Simulation summary

Within r2SCAN, Li2ZnO2 (F-43m, #216) is found to have a D_calc of 3.72 g/cm^3 and a cohesive energy of 3.88 eV atom⁻¹.

Within r2SCAN+rVV10, TlCdBr3 (Pnma, #62) is found to have a D_calc of 6.28 g/cm^3, a ΔE vs. competing phases of -16 meV per atom and a cohesive energy of 2.66 eV atom⁻¹.

Within rev-vdW-DF2, vacancy-ordered double perovskite Cs2PdBr6 (Fm-3m) is found to have a D_calc of 4.77 g/cm^3.

Within PBE, Ni3Ga7 (Im-3m) is found to have a D_calc of 7.23 g/cm^3, a ΔE vs. competing phases of -18 meV per atom, a cohesive energy of 3.59 eV atom⁻¹ and a total DOS at the Fermi energy of 0.23 per eV per atom.

Li2MnF6 (P42/mnm) was studied in PBE, where its D_calc equals 3.14 g/cm^3, its ΔE vs. competing phases equals -54 meV per atom and its cohesive energy equals 4.24 eV atom⁻¹.

Ni2MnSi (Pmmn, #59) was studied in r2SCAN, where its D_calc equals 7.34 g/cm^3, its ΔE vs. competing phases equals 69 meV per atom, its cohesive energy equals 4.74 eV atom⁻¹ and its total DOS at the Fermi energy equals 0.48 per eV per atom.

SrFe2P4 (I4/mmm, #139) was studied in r2SCAN, where its D_calc equals 4.61 g/cm^3, its ΔE vs. competing phases equals 98 meV per atom, its cohesive energy equals 4.10 eV atom⁻¹ and its total DOS at the Fermi energy equals 0.43 per eV per atom.

CuMn7O12 (P1) was studied in r2SCAN, where its D_calc equals 5.37 g/cm^3, its ΔE vs. competing phases equals 27 meV per atom and its total DOS at the Fermi energy equals 0.20 per eV per atom.

Within r2SCAN+U+rVV10, Ni3O4 (Cmmm, #65) is found to have a D_calc of 5.81 g/cm^3 and a ΔE vs. competing phases of 19 meV per atom.

Within r2SCAN, ZrCo2Zn (Fm-3m) is found to have a D_calc of 8.19 g/cm^3, a ΔE vs. competing phases of 34 meV per atom, a cohesive energy of 4.38 eV atom⁻¹ and a total DOS at the Fermi energy of 0.42 per eV per atom.

PdIF (Pca21, #29) was studied in r2SCAN+rVV10, where its D_calc equals 6.74 g/cm^3, its ΔE vs. competing phases equals 60 meV per atom and its cohesive energy equals 3.05 eV atom⁻¹.

Within r2SCAN, double perovskite La2FeIrO6 is found to have a D_calc of 8.31 g/cm^3 and a cohesive energy of 6.19 eV atom⁻¹.